Relaxed structures from a DFT study of Ag at the coincidence interface of Ru(0001) with N-terminated WC-type TaN(0001)

They can include metastable forms and reference structures, such as a clean host or a free molecule. Learned potentials proposed many of the starting structures, and made any amorphous part.

A periodic cell (AgN52Ru95Ta39), relaxed in r2SCAN with the first 42 atoms held:
187
Lattice="10.8172 0 0 -5.4086 9.368 0 -5.4086 3.1227 22.3276" pbc="T T T"
Ta 5.382 3.135 19.034
Ta -2.513 3.827 19.01
Ta 0.411 4.533 19.034
Ta 3.305 5.283 19.022
Ta -4.585 6.02 19.01
Ta -1.65 6.718 19.01
Ta 1.244 7.453 19.029
Ta -6.669 8.159 19.029
Ta -3.723 8.896 19.034
Ta -0.824 9.621 19.022
Ta -8.732 10.321 19.029
Ta -5.82 11.028 19.022
Ta -2.916 11.767 19.061
N -2.916 5.522 20.111
N -0.888 3.342 20.158
N -5.817 4.856 20.158
N -0.02 6.228 20.165
N -4.975 7.676 20.165
N -2.042 8.367 20.158
N -9.161 12.029 20.165
N 2.049 4.13 20.273
N 2.893 6.957 20.268
N 0.831 9.142 20.268
N -7.063 9.834 20.268
N -4.194 10.517 20.273
N -1.194 11.285 20.273
Ru 2.553 5.537 21.945
Ru -0.228 10.146 21.945
Ru -5.663 10.25 21.945
Ru 3.923 3.107 22.012
Ru 1.165 3.283 22.012
Ru -6.988 7.843 22.005
Ru 1.131 7.888 22.005
Ru -8.298 10.202 22.005
Ru -3.017 10.175 22.012
Ru -4.207 3.129 22.051
Ru -1.509 3.239 22.06
Ru -5.596 5.445 22.06
Ru -2.916 5.522 22.095
Ru -0.198 5.599 22.051
Ru -4.342 7.836 22.051
Ru -1.642 7.881 22.06
Ru 7.905 0.839 1.749
Ru -2.924 5.526 1.733
Ru -0.229 0.837 1.786
Ru 2.477 0.843 1.798
Ru 5.201 0.84 1.785
Ru -1.569 3.189 1.752
Ru 1.136 3.193 1.799
Ru 3.839 3.181 1.797
Ru 6.561 3.176 1.769
Ru 2.482 5.539 1.79
Ru 5.188 5.524 1.75
Ru -0.224 5.553 1.76
Ru -4.298 7.854 1.756
Ru -1.575 7.872 1.752
Ru 1.131 7.887 1.753
Ru 3.823 7.861 1.752
Ru -0.223 2.41 3.898
Ru 2.471 2.413 3.926
Ru 5.177 2.416 3.906
Ru 7.892 2.409 3.887
Ru 3.819 4.747 3.914
Ru 6.529 4.748 3.872
Ru -1.581 4.754 3.876
Ru 1.121 4.754 3.903
Ru -2.939 7.098 3.864
Ru -0.23 7.107 3.885
Ru 2.464 7.099 3.909
Ru 5.166 7.091 3.88
Ru -4.287 9.438 3.897
Ru -1.585 9.445 3.897
Ru 1.126 9.447 3.919
Ru 3.828 9.43 3.902
Ru -0.255 0.855 6.047
Ru 5.168 0.854 6.048
Ru 7.872 0.853 6.041
Ru -1.591 3.206 6.032
Ru -2.944 5.547 6.016
Ru -0.25 5.549 6.04
Ru 5.161 5.551 6.032
Ru -4.308 7.88 6.03
Ru -1.599 7.885 6.031
Ru 3.802 7.891 6.045
Ru 2.451 0.853 6.057
Ru 1.102 3.209 6.06
Ru 3.811 3.204 6.056
Ru 6.519 3.203 6.064
Ru 2.464 5.55 6.065
Ru 1.108 7.896 6.055
Ru 7.877 2.4 8.129
Ru -1.611 4.766 8.148
Ru 6.505 4.793 8.133
Ru -2.96 7.115 8.12
Ru -0.251 7.115 8.147
Ru 5.143 7.126 8.141
Ru -0.26 2.415 8.178
Ru 2.443 2.423 8.184
Ru 5.133 2.403 8.155
Ru 1.105 4.788 8.173
Ru 3.807 4.766 8.204
Ru 2.45 7.109 8.19
Ru -4.329 9.449 8.178
Ru -1.6 9.455 8.165
Ru 1.101 9.478 8.21
Ru 3.784 9.457 8.211
Ru 1.121 3.286 10.187
Ru -2.918 5.601 10.191
Ru -0.247 5.643 10.21
Ru -4.378 7.84 10.206
Ru -1.694 7.931 10.192
Ru -3.057 10.23 10.222
Ru 3.735 3.135 10.256
Ag 6.539 3.216 10.293
Ru -1.469 3.267 10.252
Ru 2.489 5.499 10.341
Ru 5.152 5.525 10.251
Ru 3.796 7.832 10.266
Ru 1.041 7.925 10.258
Ru -5.659 10.261 10.325
Ru -0.362 10.166 10.36
Ru 2.481 10.229 10.371
N 4.255 1.913 12.005
N 2.084 4.089 12.007
N 2.929 6.93 11.992
N 0.863 9.123 11.978
N -7.024 9.834 12.002
N -4.13 10.52 12.027
N -0.85 3.341 12.133
N 5.034 4.814 12.113
N 0.005 6.159 12.12
N -4.913 7.683 12.117
N -2.019 8.339 12.129
N 7.124 2.568 12.176
N -2.886 5.488 12.156
Ta 2.539 2.384 13.218
Ta 1.272 7.424 13.233
Ta -6.635 8.142 13.236
Ta -0.797 9.599 13.249
Ta 5.434 3.104 13.28
Ta -2.485 3.798 13.281
Ta 0.451 4.515 13.272
Ta 3.341 5.267 13.252
Ta -4.558 5.996 13.257
Ta -1.625 6.699 13.262
Ta -3.699 8.884 13.262
Ta 2.117 10.278 13.274
Ta -5.785 11.015 13.255
N 2.102 4.059 14.727
N 4.998 4.797 14.746
N 0.024 6.225 14.74
N 2.923 6.95 14.712
N -4.978 7.678 14.74
N -2.048 8.399 14.747
N 0.853 9.11 14.72
N -7.047 9.821 14.724
N -4.128 10.553 14.73
N -1.23 11.281 14.727
N -3.729 2.617 14.767
N -0.81 3.328 14.751
N -2.897 5.508 14.758
Ta 2.511 2.389 16.143
Ta 5.416 3.113 16.148
Ta -2.483 3.825 16.147
Ta 0.432 4.543 16.145
Ta 3.336 5.271 16.138
Ta -4.568 5.997 16.138
Ta -1.647 6.713 16.139
Ta 1.26 7.432 16.135
Ta -6.645 8.152 16.137
Ta -3.725 8.879 16.143
Ta -0.817 9.599 16.139
Ta 2.094 10.312 16.149
Ta -5.806 11.03 16.142
N -3.741 2.628 17.544
N -0.82 3.334 17.539
N 4.981 4.802 17.537
N -2.905 5.517 17.522
N 0.012 6.236 17.54
N -4.989 7.682 17.539
N -2.059 8.409 17.536
N 2.081 4.064 17.561
N 2.908 6.957 17.556
N 0.842 9.124 17.558
N -7.06 9.829 17.559
N -4.141 10.559 17.561
N -1.247 11.29 17.561

A periodic cell (AgN52Ru95Ta39), relaxed in r2SCAN with the first 42 atoms held:
187
Lattice="10.8172 0 0 -5.4086 9.368 0 -5.4086 3.1227 22.3276" pbc="T T T"
Ta 5.382 3.135 19.034
Ta -2.513 3.827 19.01
Ta 0.411 4.533 19.034
Ta 3.305 5.283 19.022
Ta -4.585 6.02 19.01
Ta -1.65 6.718 19.01
Ta 1.244 7.453 19.029
Ta -6.669 8.159 19.029
Ta -3.723 8.896 19.034
Ta -0.824 9.621 19.022
Ta -8.732 10.321 19.029
Ta -5.82 11.028 19.022
Ta -2.916 11.767 19.061
N -2.916 5.522 20.111
N -0.888 3.342 20.158
N -5.817 4.856 20.158
N -0.02 6.228 20.165
N -4.975 7.676 20.165
N -2.042 8.367 20.158
N -9.161 12.029 20.165
N 2.049 4.13 20.273
N 2.893 6.957 20.268
N 0.831 9.142 20.268
N -7.063 9.834 20.268
N -4.194 10.517 20.273
N -1.194 11.285 20.273
Ru 2.553 5.537 21.945
Ru -0.228 10.146 21.945
Ru -5.663 10.25 21.945
Ru 3.923 3.107 22.012
Ru 1.165 3.283 22.012
Ru -6.988 7.843 22.005
Ru 1.131 7.888 22.005
Ru -8.298 10.202 22.005
Ru -3.017 10.175 22.012
Ru -4.207 3.129 22.051
Ru -1.509 3.239 22.06
Ru -5.596 5.445 22.06
Ru -2.916 5.522 22.095
Ru -0.198 5.599 22.051
Ru -4.342 7.836 22.051
Ru -1.642 7.881 22.06
Ru -2.918 5.526 1.735
Ru -0.223 0.835 1.789
Ru 2.485 0.841 1.797
Ru 5.206 0.839 1.788
Ru 7.916 0.835 1.753
Ru -1.562 3.188 1.756
Ru 1.144 3.192 1.798
Ru 3.847 3.178 1.8
Ru 6.571 3.175 1.758
Ru 2.488 5.537 1.786
Ru 5.196 5.52 1.751
Ru -0.216 5.552 1.759
Ru -4.29 7.853 1.763
Ru -1.569 7.87 1.752
Ru 1.137 7.882 1.755
Ru 3.832 7.86 1.754
Ru -0.205 2.411 3.894
Ru 2.49 2.409 3.93
Ru 5.193 2.409 3.908
Ru 7.906 2.406 3.882
Ru -1.563 4.75 3.866
Ru 1.136 4.749 3.902
Ru 3.835 4.741 3.906
Ru 6.546 4.744 3.867
Ru -2.925 7.096 3.867
Ru -0.213 7.104 3.881
Ru 2.478 7.089 3.903
Ru 5.187 7.079 3.877
Ru -4.265 9.432 3.899
Ru -1.568 9.441 3.902
Ru 1.138 9.44 3.902
Ru 3.844 9.425 3.917
Ru -0.21 0.857 5.999
Ru 7.888 0.857 5.994
Ru -1.569 3.197 6.047
Ru 6.553 3.197 6.044
Ru -2.923 5.536 6.012
Ru -0.221 5.544 6.033
Ru 5.195 5.532 6.037
Ru -4.283 7.872 6.045
Ru -1.574 7.88 6.032
Ru 3.829 7.861 5.997
Ru 5.194 0.849 6.06
Ru 1.132 3.207 6.061
Ru 3.846 3.193 6.069
Ru 2.481 5.544 6.059
Ru 1.137 7.885 6.057
Ru -2.924 10.213 6.06
Ru -1.574 4.77 8.138
Ru 6.541 4.762 8.144
Ru -2.93 7.1 8.139
Ru -0.208 2.433 8.181
Ru 2.479 2.421 8.194
Ru 5.197 2.408 8.197
Ru 7.879 2.431 8.172
Ru 1.136 4.77 8.194
Ru 3.83 4.765 8.192
Ru -0.22 7.109 8.153
Ru 2.468 7.082 8.205
Ru 5.185 7.08 8.163
Ru -4.268 9.445 8.178
Ru -1.567 9.45 8.188
Ag 3.834 9.444 8.241
Ru 1.111 9.451 8.207
Ru 3.86 3.13 10.227
Ru 6.604 3.182 10.226
Ru -1.498 3.263 10.216
Ru 1.169 3.267 10.231
Ru 5.202 5.448 10.235
Ru -2.92 5.545 10.191
Ru -0.23 5.637 10.221
Ru -4.349 7.842 10.215
Ru -1.665 7.919 10.222
Ru -2.994 10.232 10.21
Ru 2.504 5.496 10.313
Ru 1.071 7.908 10.264
Ru -0.292 10.219 10.336
Ru 3.829 7.786 10.399
Ru -5.57 10.316 10.45
Ru 2.472 10.3 10.435
N 4.198 1.911 12.021
N 2.066 4.084 12.02
N 2.951 6.93 12.024
N 0.85 9.118 11.986
N -7.052 9.828 11.978
N -4.196 10.525 12.028
N 7.052 2.64 12.104
N -0.88 3.333 12.126
N 5.005 4.84 12.126
N -0.003 6.177 12.122
N -4.956 7.685 12.115
N -2.044 8.351 12.13
N -2.912 5.514 12.164
Ta 2.503 2.385 13.224
Ta 1.258 7.437 13.238
Ta 5.395 3.112 13.258
Ta -2.505 3.814 13.262
Ta 0.425 4.521 13.266
Ta 3.315 5.265 13.264
Ta -4.577 6.008 13.265
Ta -1.64 6.703 13.265
Ta -6.656 8.151 13.267
Ta -3.727 8.887 13.263
Ta -0.816 9.603 13.251
Ta 2.093 10.303 13.262
Ta -5.819 11.025 13.275
N -3.749 2.624 14.74
N -0.832 3.334 14.749
N 2.076 4.059 14.732
N 4.98 4.799 14.747
N 0.009 6.231 14.742
N 2.907 6.954 14.724
N -4.991 7.682 14.744
N -2.063 8.404 14.746
N 0.839 9.118 14.715
N -7.072 9.831 14.726
N -4.149 10.556 14.734
N -1.249 11.283 14.727
N -2.91 5.513 14.757
Ta 2.497 2.391 16.144
Ta 5.402 3.115 16.142
Ta -2.499 3.829 16.14
Ta 0.417 4.547 16.145
Ta 3.322 5.273 16.142
Ta -4.58 5.999 16.14
Ta -1.659 6.717 16.14
Ta 1.249 7.436 16.138
Ta -6.659 8.156 16.145
Ta -3.738 8.882 16.145
Ta -0.829 9.603 16.139
Ta 2.081 10.318 16.143
Ta -5.821 11.035 16.147
N -3.75 2.631 17.54
N -0.831 3.337 17.538
N 4.973 4.803 17.537
N -2.914 5.517 17.521
N 0.005 6.238 17.54
N -4.996 7.684 17.54
N -2.066 8.411 17.536
N 2.072 4.065 17.561
N 2.9 6.959 17.558
N 0.836 9.128 17.557
N -7.07 9.832 17.56
N -4.149 10.561 17.562
N -1.254 11.292 17.56

A slab (AgN52Ru95Ta39), relaxed in r2SCAN with the first 42 atoms held:
187
Lattice="10.8172 0 0 -5.4086 9.368 0 0 0 33.39" pbc="T T F"
Ta 4.583 0.255 13.347
Ta -0.413 1.661 13.347
Ta 8.302 3.828 13.335
Ta 3.303 5.285 13.347
Ta 6.23 6.021 13.335
Ta -1.652 6.719 13.335
Ta 7.492 0.954 13.354
Ta 2.491 2.4 13.387
Ta 5.381 3.136 13.359
Ta 0.409 4.535 13.359
Ta 1.243 7.454 13.354
Ta 4.147 8.16 13.354
Ta -3.725 8.898 13.359
N -2.918 5.523 14.436
N 7.064 2.662 14.49
N -0.89 3.343 14.483
N 4.998 4.857 14.483
N -0.022 6.229 14.49
N 5.84 7.677 14.49
N -2.044 8.369 14.483
N 9.161 0.468 14.593
N 1.214 1.15 14.598
N 4.213 1.919 14.598
N 2.047 4.132 14.598
N 2.891 6.958 14.593
N 0.83 9.143 14.593
Ru 2.39 0.808 16.337
Ru 5.179 0.779 16.27
Ru 7.926 0.835 16.33
Ru -0.256 0.883 16.27
Ru 3.921 3.108 16.337
Ru 1.163 3.284 16.337
Ru 2.551 5.538 16.27
Ru 3.827 7.844 16.33
Ru 1.129 7.889 16.33
Ru 6.608 3.131 16.376
Ru -1.511 3.24 16.385
Ru 5.219 5.446 16.385
Ru -2.918 5.523 16.42
Ru -0.2 5.601 16.376
Ru -4.344 7.837 16.376
Ru -1.644 7.882 16.385
N 9.145 0.488 6.511
N 1.241 1.208 6.516
N 4.154 1.928 6.516
N 7.065 2.648 6.507
N -0.841 3.37 6.507
N 2.074 4.09 6.516
N 4.987 4.812 6.508
N -2.919 5.531 6.5
N -0.006 6.25 6.507
N 2.907 6.973 6.511
N 5.818 7.694 6.507
N -2.087 8.412 6.507
N 0.825 9.133 6.511
Ta 4.567 0.24 7.512
Ta 7.479 0.961 7.51
Ta -0.422 1.685 7.512
Ta 2.49 2.402 7.523
Ta 5.399 3.123 7.512
Ta 8.312 3.844 7.502
Ta 0.411 4.561 7.512
Ta 3.324 5.283 7.512
Ta 6.235 6.007 7.502
Ta -1.67 6.725 7.502
Ta 1.243 7.444 7.51
Ta 4.155 8.17 7.509
Ta -3.749 8.891 7.512
N 9.148 0.476 9.092
N 1.248 1.2 9.1
N 4.152 1.922 9.1
N 7.063 2.636 9.089
N -0.834 3.356 9.09
N 2.074 4.076 9.1
N 4.981 4.8 9.09
N -2.918 5.522 9.082
N 0 6.241 9.089
N 2.905 6.964 9.092
N 5.819 7.689 9.089
N -2.083 8.41 9.09
N 0.829 9.126 9.092
Ta 4.573 0.242 10.469
Ta 7.484 0.958 10.468
Ta -0.419 1.676 10.469
Ta 2.491 2.4 10.486
Ta 5.4 3.123 10.469
Ta 8.315 3.838 10.456
Ta 0.411 4.558 10.469
Ta 3.319 5.282 10.469
Ta 6.233 6.005 10.456
Ta -1.667 6.724 10.456
Ta 1.242 7.445 10.468
Ta 4.155 8.164 10.468
Ta -3.746 8.887 10.469
N -2.918 5.523 11.846
N 9.152 0.469 11.89
N 1.253 1.197 11.896
N 4.152 1.93 11.896
N 7.067 2.638 11.869
N -0.836 3.344 11.866
N 2.068 4.074 11.896
N 4.972 4.81 11.866
N -0.003 6.244 11.869
N 2.897 6.965 11.89
N 5.817 7.686 11.869
N -2.072 8.415 11.866
N 0.832 9.134 11.89
Ru 1.137 1.635 18.401
Ru 3.829 1.61 18.401
Ru 6.527 1.604 18.41
Ru 9.247 1.621 18.405
Ru -0.201 3.959 18.438
Ru 2.502 3.955 18.416
Ru 5.184 3.954 18.438
Ru 1.161 6.294 18.41
Ru 3.846 6.304 18.404
Ru -0.214 8.642 18.407
Ru 2.49 8.645 18.389
Ru -2.921 8.661 18.441
Ru 5.19 8.67 18.411
Ru 7.892 3.962 18.452
Ru -1.56 6.298 18.454
Ru 6.547 6.309 18.453
Ru -0.215 0.847 20.54
Ru 5.185 0.83 20.54
Ru 7.896 0.84 20.527
Ru 2.5 5.518 20.541
Ru 1.136 7.86 20.528
Ru 3.846 7.865 20.529
Ru 2.481 0.843 20.579
Ru -1.567 3.187 20.556
Ru 1.145 3.185 20.565
Ru 3.842 3.171 20.565
Ru 6.55 3.176 20.557
Ru -2.918 5.523 20.573
Ru -0.209 5.527 20.573
Ru 5.199 5.519 20.571
Ru -4.277 7.864 20.559
Ru -1.572 7.861 20.559
Ru 1.133 1.622 22.713
Ru 3.844 1.623 22.713
Ru 6.544 1.618 22.701
Ru 9.251 1.617 22.697
Ru -0.211 3.958 22.707
Ru 2.489 3.962 22.72
Ru 5.19 3.959 22.707
Ru 7.898 3.961 22.704
Ru -1.562 6.303 22.716
Ru 1.143 6.306 22.708
Ru 3.834 6.306 22.704
Ru 6.542 6.304 22.714
Ru -0.212 8.647 22.698
Ru 2.489 8.644 22.687
Ru 5.191 8.646 22.7
Ru -2.92 8.651 22.71
Ru -0.224 0.831 24.831
Ru 5.198 0.832 24.831
Ru 7.896 0.837 24.818
Ru -1.577 3.178 24.833
Ru 1.155 3.189 24.826
Ru 3.821 3.19 24.826
Ru 6.553 3.179 24.833
Ru -2.922 5.525 24.837
Ru -0.208 5.519 24.85
Ru 2.487 5.504 24.82
Ru 5.184 5.518 24.848
Ru -4.271 7.864 24.834
Ru -1.57 7.865 24.834
Ru 1.134 7.874 24.83
Ru 3.842 7.873 24.83
Ru 2.488 0.847 24.85
Ru 1.101 1.572 26.887
Ru 3.875 1.57 26.888
Ru 6.551 1.617 26.872
Ru 9.242 1.614 26.874
Ru -0.274 3.955 26.884
Ru 5.254 3.954 26.885
Ru 7.898 3.963 26.873
Ru -1.566 6.303 26.883
Ru 6.54 6.303 26.885
Ru 1.112 6.362 26.885
Ru 3.862 6.362 26.884
Ru -2.923 8.65 26.886
Ru -0.217 8.645 26.875
Ru 5.195 8.645 26.875
Ru 2.49 8.653 26.871
Ag 2.49 3.963 27.312

A slab (AgN52Ru96Ta39), relaxed in r2SCAN with the first 42 atoms held:
188
Lattice="10.8172 0 0 -5.4086 9.368 0 0 0 33.39" pbc="T T F"
Ta 4.583 0.255 13.347
Ta -0.413 1.661 13.347
Ta 8.302 3.828 13.335
Ta 3.303 5.285 13.347
Ta 6.23 6.021 13.335
Ta -1.652 6.719 13.335
Ta 7.492 0.954 13.354
Ta 2.491 2.4 13.387
Ta 5.381 3.136 13.359
Ta 0.409 4.535 13.359
Ta 1.243 7.454 13.354
Ta 4.147 8.16 13.354
Ta -3.725 8.898 13.359
N -2.918 5.523 14.436
N 7.064 2.662 14.49
N -0.89 3.343 14.483
N 4.998 4.857 14.483
N -0.022 6.229 14.49
N 5.84 7.677 14.49
N -2.044 8.369 14.483
N 9.161 0.468 14.593
N 1.214 1.15 14.598
N 4.213 1.919 14.598
N 2.047 4.132 14.598
N 2.891 6.958 14.593
N 0.83 9.143 14.593
Ru 2.39 0.808 16.337
Ru 5.179 0.779 16.27
Ru 7.926 0.835 16.33
Ru -0.256 0.883 16.27
Ru 3.921 3.108 16.337
Ru 1.163 3.284 16.337
Ru 2.551 5.538 16.27
Ru 3.827 7.844 16.33
Ru 1.129 7.889 16.33
Ru 6.608 3.131 16.376
Ru -1.511 3.24 16.385
Ru 5.219 5.446 16.385
Ru -2.918 5.523 16.42
Ru -0.2 5.601 16.376
Ru -4.344 7.837 16.376
Ru -1.644 7.882 16.385
N 9.145 0.488 6.511
N 1.241 1.208 6.515
N 4.154 1.928 6.515
N 7.064 2.649 6.507
N -0.841 3.37 6.507
N 2.074 4.09 6.515
N 4.987 4.812 6.507
N -2.919 5.531 6.499
N -0.006 6.25 6.507
N 2.907 6.973 6.511
N 5.818 7.695 6.507
N -2.087 8.412 6.507
N 0.825 9.133 6.511
Ta 4.567 0.24 7.512
Ta 7.479 0.962 7.509
Ta -0.422 1.685 7.512
Ta 2.49 2.402 7.523
Ta 5.399 3.124 7.512
Ta 8.312 3.844 7.501
Ta 0.411 4.561 7.512
Ta 3.324 5.283 7.512
Ta 6.236 6.008 7.502
Ta -1.67 6.725 7.501
Ta 1.243 7.444 7.509
Ta 4.155 8.17 7.509
Ta -3.749 8.891 7.512
N 9.148 0.476 9.092
N 1.248 1.2 9.1
N 4.151 1.922 9.1
N 7.063 2.636 9.089
N -0.834 3.356 9.09
N 2.074 4.076 9.1
N 4.981 4.8 9.09
N -2.918 5.522 9.081
N 0 6.241 9.089
N 2.905 6.964 9.092
N 5.819 7.689 9.089
N -2.083 8.41 9.09
N 0.828 9.126 9.092
Ta 4.573 0.242 10.469
Ta 7.484 0.959 10.468
Ta -0.419 1.676 10.469
Ta 2.491 2.4 10.486
Ta 5.4 3.123 10.469
Ta 8.315 3.838 10.456
Ta 0.411 4.558 10.469
Ta 3.319 5.282 10.469
Ta 6.233 6.005 10.456
Ta -1.667 6.724 10.456
Ta 1.243 7.445 10.468
Ta 4.155 8.164 10.468
Ta -3.746 8.887 10.469
N -2.918 5.522 11.846
N 9.152 0.469 11.89
N 1.253 1.197 11.896
N 4.152 1.93 11.896
N 7.067 2.638 11.869
N -0.836 3.344 11.866
N 2.068 4.074 11.896
N 4.972 4.809 11.866
N -0.003 6.244 11.869
N 2.897 6.965 11.89
N 5.817 7.686 11.869
N -2.072 8.415 11.866
N 0.832 9.134 11.89
Ru 1.137 1.635 18.403
Ru 3.83 1.611 18.403
Ru 6.528 1.604 18.411
Ru 9.248 1.621 18.406
Ru -0.201 3.958 18.44
Ru 2.504 3.956 18.404
Ru 5.185 3.953 18.439
Ru 1.161 6.294 18.412
Ru 3.845 6.306 18.405
Ru -0.213 8.643 18.406
Ru 2.49 8.646 18.39
Ru -2.922 8.659 18.439
Ru 5.191 8.671 18.41
Ru 7.893 3.961 18.452
Ru -1.561 6.298 18.452
Ru 6.549 6.31 18.451
Ru -0.216 0.848 20.54
Ru 5.189 0.832 20.543
Ru 7.895 0.839 20.53
Ru 2.5 5.519 20.541
Ru 1.138 7.862 20.53
Ru 3.845 7.866 20.528
Ru 2.483 0.842 20.564
Ru -1.567 3.185 20.557
Ru 1.146 3.186 20.566
Ru 3.844 3.17 20.564
Ru 6.55 3.175 20.557
Ru -2.918 5.523 20.57
Ru -0.211 5.528 20.559
Ru 5.2 5.52 20.557
Ru -4.277 7.864 20.558
Ru -1.57 7.861 20.556
Ru 1.136 1.619 22.712
Ru 3.842 1.62 22.716
Ru 6.547 1.618 22.711
Ru 9.25 1.617 22.707
Ru -0.214 3.962 22.705
Ru 2.489 3.964 22.711
Ru 5.191 3.961 22.703
Ru 7.899 3.96 22.708
Ru -1.564 6.303 22.709
Ru 1.14 6.306 22.71
Ru 3.838 6.306 22.7
Ru 6.544 6.306 22.708
Ru -2.92 8.649 22.704
Ru -0.212 8.648 22.708
Ru 2.49 8.645 22.698
Ru 5.191 8.649 22.704
Ru -0.217 0.839 24.836
Ru 2.487 0.84 24.842
Ru 5.191 0.84 24.833
Ru 7.899 0.839 24.833
Ru -1.567 3.181 24.839
Ru 1.136 3.181 24.841
Ru 3.839 3.181 24.842
Ru 6.544 3.19 24.832
Ru -2.92 5.523 24.846
Ru -0.215 5.522 24.84
Ru 2.488 5.523 24.836
Ru 5.189 5.522 24.842
Ru -4.274 7.868 24.843
Ru -1.577 7.862 24.83
Ru 1.136 7.864 24.833
Ru 3.848 7.859 24.827
Ru 1.138 1.623 26.887
Ru 3.842 1.62 26.893
Ru 6.546 1.636 26.884
Ru 9.247 1.617 26.888
Ru -0.213 3.962 26.884
Ru 2.486 3.96 26.887
Ru 5.193 3.96 26.884
Ru 7.896 3.96 26.883
Ru -1.567 6.307 26.883
Ru 1.138 6.311 26.889
Ru 3.84 6.306 26.885
Ru 6.543 6.304 26.883
Ru -2.921 8.647 26.885
Ru -0.232 8.638 26.884
Ru 2.505 8.637 26.881
Ru 5.189 8.645 26.885
Ag 6.553 0.054 29.129
